DFT results

* CrTa5 (C2/m): MACE-MPA-0 (machine-learned potential) heat of formation 0.0 eV per atom
* Zn8TiMg3 (P3m1), substitutional In impurity at the Mg site (next to 4 Mg and 12 Zn), on 1 of 9 sublattice sites: HSE06 hybrid DFT substitutional energy 0.3 eV
* CuSiO3 (Pmma), substitutional Bi impurity at the Si site, on 1 of 6 sublattice sites: HSE06 hybrid DFT (remark: not the ground state) calculated HOMO-LUMO gap 1.479 eV, net spin magnetic moment per cell 5 μB, largest single-site spin moment (m_max) 0.779 μB
* Pt6IrFe (I4/mmm): r2SCAN meta-GGA softest optical mode frequency at q = 0 (negative if unstable) 79.35 cm^-1